DFT results

scheelite-type HfSiO₄ in I4₁/a by DD-r²SCANH with spin-orbit coupling -> theoretical Eg 7.87 eV [lab value: HfSiO4 (amorphous): band gap 6.0 eV]
La₅CoSi₄ in P1̄ by r²SCAN -> V/N 25.7 A^3/atom
delafossite CuFeO₂ in R3̄m by r²SCAN+rVV10 -> theoretical smallest direct band-gap energy Eg,dir 0.76 eV
ScTa2C3 in I4/mmm by r²SCAN -> contribution of carbon p states to the DOS at the Fermi energy 0.077 per eV per atom of any kind
Ti₃B₄ in Immm by r²SCAN -> V/N 9.7 A^3/atom
CsAs₃O₆ in P3̄m1 by HSE06 -> theoretical smallest direct band-gap energy Eg,dir 3.80 eV
Li₂Ba in Imma by r²SCAN -> total magnetic moment per atom 0.00 μB per atom
CaAlF5 in P21/c by DD-r²SCANH -> DD-r²SCANH direct–fundamental gap difference Eg,dir − Eg 0.00 eV
LiGdSiO4 in I-4 by PBE -> volumetric mass density 5.27 g cm⁻³, cohesive energy of the solid 6.08 eV atom⁻¹
Co9Ga8Ge2 in R-3m by r²SCAN -> maximum local magnetic moment 0.89 μ_B, magnetic polarization J 0.11 T, spin polarization ratio at the Fermi energy (absolute value) 24 %, energy change from FM to the most stable non-FM ordering 0.0 meV per magnetic atom
Ta2PdB2 in P4/mbm by PBE -> V/N 12.2 A^3/atom
CuFeTeSe in I2₁2₁2₁ by r²SCAN -> volumetric mass density 5.74 g cm⁻³, cohesive energy of the solid 3.55 eV atom⁻¹